{"compound": "clean (111) surface of rhodium", "system": "surface Rh atom (bonded to 9 Rh, and to N of the adsorbate; 0.2 Å above the adsorbate-free surface's top heavy atom) beside intact adsorbed NMe3, areal coverage of 1.01 per square nanometer", "method": "PBEsol ΔSCF on r2SCAN+rVV10 geometries", "remark": "its lab check passed, but had no case like this", "Rh 3d5/2 binding energy (referenced to the Fermi level, calibrated to one measured line) [eV]": 307.08, "Rh 3d5/2 binding energy shift relative to the substrate peak [eV]": -0.14}